{"formula": "ordered RbTe0.5Se0.5S2", "sg": "P1", "xc": "PBEsol", "static dielectric constant κ": 17.7}
{"formula": "LiSrMgSiN3", "sg": "C2/m", "xc": "PBEsol", "static dielectric constant κ": 13.3}
{"formula": "Ra2TeH2", "sg": "I4/mmm", "xc": "PBEsol", "static dielectric constant κ": 13.1}
{"formula": "CsLiSnCl6", "sg": "P312", "xc": "PBEsol", "static dielectric constant κ": 6.3}
{"formula": "Lu4SO7", "sg": "Cm", "xc": "r2SCAN+D4", "static dielectric constant κ": 13.6}
{"formula": "K2NaGaH6", "sg": "Fm-3m", "xc": "SG4", "static dielectric constant κ": 9.7}
{"formula": "CaZnP", "sg": "C2/m", "xc": "PBEsol", "remark": "doubtful", "static dielectric constant κ": 18.8}
{"formula": "zinc orthoarsenite (Zn3As2O6)", "sg": "P21/c", "xc": "PBEsol", "static dielectric constant κ": 7.7}
{"formula": "Mg2InPN4", "sg": "Pmn21", "xc": "PBEsol", "static dielectric constant κ": 9.5}
{"formula": "Cu2AgTaSSe3", "sg": "Cm", "xc": "PBEsol", "static dielectric constant κ": 6.9}
{"formula": "B5P2AsBiSb", "sg": "P1", "xc": "PBEsol", "static dielectric constant κ": 12.3}
{"formula": "Na2SnICl3", "sg": "Amm2", "xc": "PBEsol", "remark": "doubtful", "static dielectric constant κ": 12.8}